HSE06 ΔSCF on r2SCAN+rVV10 geometries predicts that a surface O atom (bonded to Si, and to Mg of the adsorbate; 0.3 Å below the adsorbate-free surface's top heavy atom) beside the adsorbed product of the step O-Mg(C5H5)* + H2O → O-Mg(OH)* + CpH (earlier: MgCp2 binds at O-H and loses Cp as CpH) on (101) face of alpha-cristobalite SiO2 carrying 4.9 hydroxyls per square nanometre as single silanols (θ = 0.61 nm⁻²) (remark: its lab check passed, but had no case like this; the product may have lower forms) has a core-level O 1s binding energy (from the vacuum level of the adsorbate-free surface, calibrated to one measured line) of 535.91 eV and a core-level O 1s binding-energy shift (relative to the substrate's own line) of -2.05 eV.